First-principles data

Formula	Symmetry	System	Functional	Remark	Result
MoCo5Si4	P4/mmm	-	MS-B86bl	doubtful	ΔE_f -0.41 eV per atom
Ca₂HgO₃	Immm, No. 71	-	BLYP	-	conduction-band effective mass 0.31 mₑ
BN	Fmm2, No. 42	-	DFT-LDA	-	directionally averaged hole effective mass (harmonic mean) 0.893 mₑ
Mg4Co8Al3Si	Pm-3m	on the lattice of Mg4Rh8Al3Si	r2SCAN meta-GGA	-	calculated band gap E_g 0.00 eV
TaCoPtAl5	Pmm2	-	r2SCAN meta-GGA	-	volume per atom 14.4 Å3/atom
InGa4AlP6	Pmm2	-	r2SCAN meta-GGA	-	ΔE_f -0.52 eV per atom
BaIr₂Ga₅	Immm, No. 71	lattice parameters set to BaNi₂Ga₅ values	DFT (PBEsol)	-	elastic Debye temperature θ_D 251.7 K
ordered Cd₀.₅Hg₀.₅S₀.₂₅Se₀.₇₅	R3m, No. 160	-	Stillinger-Weber (force field)	-	VRH shear modulus G 26.01 GPa; Young's modulus E in the Hill approximation 67.32 GPa; C11 92.31 GPa; C12 36.61 GPa; C13 34.13 GPa; C33 95.77 GPa
Hf₄WMn₅	P4/mmm, No. 123	-	r2SCAN meta-GGA	doubtful; without LO-TO splitting	highest Γ-point phonon frequency 314 cm^-1
CsGeO6Br	P312	on the lattice of CsGeO6I	LC-ωPBE	-	calculated direct band gap 8.660 eV
NbMoCu₂Al₄	C222, No. 21	-	v2-sregTM	-	density of states N(E) averaged over approximately E_F ± 0.4 eV 0.608 states/eV per atom
Hf₅ZrSe₃	R3, No. 146	-	MACE-MPA-0 (machine-learned potential)	-	ΔE_f -0.73 eV per atom